| crystal | symmetry | method | volume-normalised absorption cross-section of a small spherical particle in water over 400–700 nm [μm²/μm³] | volume-normalised absorption cross-section of a small spherical particle in water over 700–1350 nm [μm²/μm³] |
|---|---|---|---|---|
| CoTaZr | Fddd | r²SCAN | 13 | 3.4 |
| Hf2Zr3NbN6 | C2/m | r²SCAN | 44 | 1.7 |
| AlNiCaSi2 | I-4m2 | r²SCAN | 13 | 7.0 |
| Ga2Ir5Si | Pbam | r²SCAN | 11 | 3.6 |
| RbAg2C2O6 | P-1 | r²SCAN | 4.5 | 10 |
| Sc6As2Te3S | C2/m | r²SCAN | 14 | 11 |
| AlRu4Ge3 | P4/mmm | r²SCAN | 12 | 9.7 |
| Zn3Pd4Ti | I4/mmm | r²SCAN | 10 | 3.6 |
| AuPtHf6 | Pm-3 | r²SCAN | 16 | 3.9 |
| Ir3Nb2Ti | Cmmm | r²SCAN | 7.6 | 5.7 |
| TiHf5 | P-62m | r²SCAN | 12 | 4.2 |
| Cu3RhY4 | Pmm2 | r²SCAN | 23 | 5.7 |
| La6Sb2AsSe3 | C2/m | r2SCAN+rVV10 | 11 | 17 |
| Pb2Ag5O6 | P-31m | r²SCAN | 9.8 | 2.6 |
| Zr2Si | P-62m | r²SCAN | 15 | 3.6 |
| CoPd3Al6 | P3m1 | r²SCAN | 20 | 8.0 |
| Tl2Rb2Te2Se | C2/m | r2SCAN+rVV10 | 20 | 2.2 |
| V2Sc | I4/mmm | r²SCAN | 10 | 4.8 |
| Zn5Ag4Sr2 | Fmmm | r²SCAN | 27 | 4.7 |
| GaRhRuTi | F-43m | r²SCAN | 6.7 | 2.5 |
| W4V3Ti | Pmmm | r²SCAN | 11 | 5.1 |
| Zn4Ni2La3 | C2/m | r²SCAN | 20 | 4.6 |
| AlPtPdY | P-3m1 | r²SCAN | 25 | 5.0 |
| LaSiBi | Cmcm | r2SCAN+rVV10 | 15 | 7.2 |
| Ag3Y | Pm-3n | r²SCAN | 17 | 2.5 |
| La2ScSnC | P4/mmm | r²SCAN | 14 | 6.2 |
| Ca2AuZnSn2 | P-6m2 | r²SCAN | 23 | 5.0 |
| Cr2PdC | R3m | r²SCAN | 14 | 4.1 |
| Ho5Si3B | P63/mcm | r²SCAN | 17 | 6.9 |
| Zr6C2N | P-31m | r²SCAN | 16 | 6.9 |
| Ca3Pt2Si4 | C2/m | r²SCAN | 18 | 6.3 |
| HfZrN | P3m1 | r²SCAN | 16 | 6.7 |